DFT results

r2SCAN-L gives vanadium at the Nb position in A15 Nb3Si (substitution level 1/24) (remark: doubtful: it includes the strain energy of another functional's geometry) a substitution energy of 0.1 eV. DFT-PBEsol gives As substituting for Se in Pb2SeTe in R3m (1 in 7) (remark: doubtful) a substitution energy of 1.5 eV. DFT-HSE06 predicts that Ge substituting for Al (site 2 of 2) in ScAl2B3N6 in Cm (1 in 6) has a substitution energy of 4.4 eV. PET-MAD-S 1.6 (machine-learned potential) predicts that Mg substituting for In (site 1 of 2) in In3AlAs4 in Amm2 (1 in 12) has a substitution energy of -0.1 eV. DFT-PBEsol predicts that Si at the Pb position (SiPb) in orthorhombic PbO2 in Pnma (substitution level 1/8) has a substitution energy of -4.1 eV. DFT-PBEsol predicts that Nb at the vanadium position (Nb_V) in cubic CsVN2 in Fd-3m (substitution level 1/8) has a substitution energy of 0.0 eV. DFT-HSE06 predicts that Ir substituting for Rh (9-fold site) in ZrRhSn in P-62c (1 in 12) has a substitution energy of 0.3 eV. DFT-PBEsol gives Te at the As position (TeAs) (7-fold site) in orthorhombic CaAs2 in Pnma (substitution level 1/16) a substitution energy of 0.3 eV. SevenNet-0 (machine-learned potential) gives Sr at the vanadium position (Sr_V) in L12 VPd3 (substitution level 1/8) a substitution energy of -0.6 eV. DFT-PBEsol predicts that N at the P position (NP) (next to 4 In) in monoclinic In2Ga5P3Sb4 in Cm (substitution level 1/9) (remark: doubtful: it includes the strain energy of another functional's geometry) has a substitution energy of 1.2 eV. SevenNet-l3i5 (machine-learned potential) predicts that Cd at the Pd position (CdPd) in tetragonal RhPdGa in I4mm (substitution level 1/9) (remark: doubtful: it relaxed to a cell whose proportions differ from the given one's by over 8%) has a substitution energy of -0.2 eV. DFT-r2SCAN gives Cd at the Au position (CdAu) in orthorhombic AuCu in Pmma (substitution level 1/16) a substitution energy of 0.0 eV. TM predicts that S substituting for Se (site 2 of 2) in InAlSe2 in Cc (1 in 16) (remark: doubtful: it includes the strain energy of another functional's geometry) has a substitution energy of -0.4 eV. BLYP predicts that P at the C position (PC) in hexagonal Sc4C2SSe in P-6m2 (substitution level 1/8) (remark: doubtful: it includes the strain energy of another functional's geometry) has a substitution energy of -0.9 eV. DFT-PBEsol gives Ti at the vanadium position (Ti_V) (13-fold site) in tetragonal V3Pd2 in I4/mmm (substitution level 1/15) a substitution energy of -0.4 eV. DFT-r2SCAN predicts that In at the Al position (InAl) in tetragonal Pd2CuAl4 in P4/mmm (substitution level 1/16) has a substitution energy of 0.8 eV. AM05 predicts that Cu at the Zn position (CuZn) in tetragonal Sc2RuZn4 in P4/nmm (substitution level 1/16) (remark: doubtful: it includes the strain energy of another functional's geometry) has a substitution energy of 0.5 eV. DFT-PBEsol predicts that Hf at the Y position (HfY) (10-fold site) in rhombohedral Y3Pd2 in R-3 (substitution level 1/18) has a substitution energy of 0.7 eV. DFT-HSE06 gives Ge at the Al position (GeAl) (4-fold site) in orthorhombic Y2Cu4GaAl3 in C222 (substitution level 1/9) a substitution energy of 0.0 eV. AM05 gives Ru at the Pd position (RuPd) in cubic PdIn in Pm-3m (substitution level 1/16) (remark: doubtful: it includes the strain energy of another functional's geometry) a substitution energy of 1.3 eV. SG4 predicts that Sn at the In position (SnIn) (site 2 of 5) in monoclinic In5GaAs2Sb4 in Cm (substitution level 1/15) (remark: doubtful) has a substitution energy of 0.5 eV. PET-OMat-S (machine-learned potential) predicts that Mn at the Os position (MnOs) (site 2 of 2) in orthorhombic OsSi2 in Cmce (substitution level 1/8) has a substitution energy of 0.4 eV. DFT-r2SCAN gives substitutional Cu on the B site in cubic boron monoarsenide in F-43m (1/27 substitution) (remark: doubtful) a substitution energy of 2.2 eV. DFT-r2SCAN gives Zr at the Y position (ZrY) in hexagonal Y2Pt3Cu in P63/mmc (substitution level 1/12) a substitution energy of 0.9 eV. DFT-r2SCAN predicts that Rh substituting for Ti in TiCr2 in Fd-3m (1 in 8) has a substitution energy of 0.6 eV. DFT (LDA) gives Tl at the Rb position (TlRb) in cubic Rb2LiInF6 in Fm-3m (substitution level 1/8) (remark: doubtful: it includes the strain energy of another functional's geometry) a substitution energy of 2.6 eV. DFT-HSE06 gives Cu at the Zn position (CuZn) (next to 8 Zn) in tetragonal YScZn6 in P4/mmm (substitution level 1/24) a substitution energy of -0.1 eV. DFT-HSE06 gives Ag at the Ti position (AgTi) (8-fold site) in hexagonal Ti5Si3 in P63/mcm (substitution level 1/30) a substitution energy of 2.9 eV. DFT (LDA) gives Al at the Ga position (AlGa) in monoclinic Y2GaSnGe in P21/m (substitution level 1/6) (remark: doubtful: it includes the strain energy of another functional's geometry) a substitution energy of 0.4 eV. r2SCAN+SOC gives Sc substituting for Ti in TiAg4 in C2/m (1 in 6) (remark: doubtful: it includes the strain energy of another functional's geometry) a substitution energy of -1.4 eV. HSE06+D3(BJ) predicts that Pt substituting for Ga in beta-GaSe in P63/mmc (1 in 16) (remark: doubtful: it includes the strain energy of another functional's geometry) has a substitution energy of 2.5 eV. vdW-DF2 gives Ir substituting for Ta in Ta2PdS6 in C2/m (1 in 6) a substitution energy of 3.6 eV.